Calculated properties

formula  system  method  remark  result
vacuum-separated ZrO₂ (010) slab containing 6 cation planes and constructed from the non-centrosymmetric orthorhombic structure (space group Pca2_1)  biaxially strained by +1.5%, bare surfaces, polar axis [001]  r2SCAN+rVV10  not checked against measurements; it may have no barrier to the lower form; only metastable  mean d(M–O_2c) at the surface 1.98 Å; mean Bader charge qB of μ_2-O at the surface -1.22 e; mean d(M–O_4c) at the surface 2.25 Å; mean Bader charge qB of μ_4-O at the surface -1.38 e
a free-standing (011) film of 5 cation layers cut from polar orthorhombic (Pca21) Hf0.5Zr0.5O2  polar axis c, Hf and Zr in alternate planes, bare  r2SCAN+rVV10  not checked against measurements; it may have no barrier to the lower form; only metastable  mean bond length of oxygen with 2 cation neighbours on the negatively polarised face 2.00 Å; mean QTAIM charge of O coordinated by 2 cations at the negative-polarization surface -1.24 e; mean bond length of oxygen with 3 cation neighbours on the negatively polarised face 2.12 Å; mean QTAIM charge of O coordinated by 3 cations at the negative-polarization surface -1.31 e
a free-standing (111) film of 5 cation layers cut from monoclinic (P21/c) HfO2  bare  r2SCAN+rVV10  not checked against measurements  mean d(M–O_2c) at the surface 1.99 Å; mean Bader charge qB of μ_2-O at the surface -1.26 e; mean d(M–O_3c) at the surface 2.14 Å; mean Bader charge qB of μ_3-O at the surface -1.33 e; mean d(M–O_4c) at the surface 2.20 Å; mean Bader charge qB of μ_4-O at the surface -1.34 e